DFT results

formula  symmetry  method  shear modulus G [GPa]  Young's modulus of elasticity [GPa]
Y4Si2PO8Cl  P21/m  r2SCAN  63  155
Hf2TiO6  P21/c  r2SCAN  82  216